First-principles data

Q: What does DFT (r2SCAN) give for Al<sub>5</sub>InSc<sub>6</sub> (Immm, No. 71)?
A: The lattice constant a is 4.795 Å, the lattice constant b is 6.873 Å and the lattice constant c is 14.39 Å.